The (110) face of Y4HfN5 [I4/m, no. 87] (21.3 Å slab) was studied in r2SCAN, where its surface energy γ equals 1.85 J m-2.